- amorphous oxide with a metal composition of In:Ga:Zn = 1:3:6, O atom (bonded to 1 Ga and 3 Zn at 1.90 to 2.22 Å), pristine, quenched model 4: HSE06 on r2SCAN geometries (remark: such values missed their lab check; a learned potential made the glass) electric quadrupole coupling constant C_Q of the O-17 nucleus -2.80 MHz
- the transition state of the gas-phase ligand exchange Ir(acac)(CO)2 + SiH2I2 → IrI(CO)2 + SiH2IOC(CH3)(CHC(CH3)(O)), singlet path, step 2 of 2; acac: acetylacetonate: ωB97X-D3(BJ) imaginary frequency magnitude 117 cm⁻¹, total Hirshfeld charge of the reactant 1 fragment 0.09 e